DFT results

[r2SCAN+rVV10] MnSe2 (space group No. 58): crystal density = 5.39 g/cm3, decomposition energy ΔEd (compound minus competing phases) = 82 meV atom⁻¹, cohesive energy of the solid = 3.56 eV atom⁻¹, D(EF) = 0.11 per eV per atom
[r2SCAN] Sr3Ti2Nb4O11 (space group No. 123): crystal density = 5.76 g/cm3, decomposition energy ΔEd (compound minus competing phases) = 100 meV atom⁻¹, cohesive energy of the solid = 6.45 eV atom⁻¹, D(EF) = 0.16 per eV per atom
[r2SCAN] NaBeF3 (space group Pm-3m): crystal density = 3.41 g/cm3, decomposition energy ΔEd (compound minus competing phases) = 174 meV atom⁻¹, cohesive energy of the solid = 4.66 eV atom⁻¹
[r2SCAN] KCaRhH6 (space group No. 216): crystal density = 2.95 g/cm3, decomposition energy ΔEd (compound minus competing phases) = -10 meV atom⁻¹, cohesive energy of the solid = 3.02 eV atom⁻¹
[r2SCAN] LiMnN (space group No. 129): crystal density = 4.13 g/cm3, decomposition energy ΔEd (compound minus competing phases) = 53 meV atom⁻¹, cohesive energy of the solid = 3.74 eV atom⁻¹
[r2SCAN] Cs5AuSn4 (space group P4/n): crystal density = 4.29 g/cm3, decomposition energy ΔEd (compound minus competing phases) = 74 meV atom⁻¹, cohesive energy of the solid = 2.32 eV atom⁻¹
[r2SCAN+D4] SbPO2F4 (space group C2): crystal density = 3.56 g/cm3
[r2SCAN] K3AgSnS4 (space group No. 4): crystal density = 2.97 g/cm3, cohesive energy of the solid = 3.24 eV atom⁻¹
[r2SCAN] RbLi2Bi (space group No. 225): crystal density = 4.76 g/cm3, decomposition energy ΔEd (compound minus competing phases) = 135 meV atom⁻¹, cohesive energy of the solid = 2.02 eV atom⁻¹
[r2SCAN+rVV10] MnP-type NiSi (space group Pnma): crystal density = 6.10 g/cm3, decomposition energy ΔEd (compound minus competing phases) = -28 meV atom⁻¹, cohesive energy of the solid = 5.35 eV atom⁻¹, D(EF) = 0.25 per eV per atom [lab value: density 5.97 g/cm³ (orthorhombic, calculated from X-ray lattice constants)]
[r2SCAN+rVV10] RbBiFe2O5 (space group No. 13): crystal density = 6.02 g/cm3, decomposition energy ΔEd (compound minus competing phases) = -14 meV atom⁻¹, cohesive energy of the solid = 4.73 eV atom⁻¹
[r2SCAN+U] LiCrO2 (space group No. 160): crystal density = 4.29 g/cm3, decomposition energy ΔEd (compound minus competing phases) = 24 meV atom⁻¹